| crystal | space group | case | theory | remark | result |
|---|---|---|---|---|---|
| AlFe2Ti3 | P4/mmm, no. 123 | - | PET-OMat-S (machine-learned potential) | - | B0 139 GPa |
| FeLiO3 | P1, no. 1 | ruthenium on the iron site (RuFe) (site 2 of 2), 1-in-6 replacement | r²SCAN | not the ground state; doubtful | ΔE_sub 0.85 eV |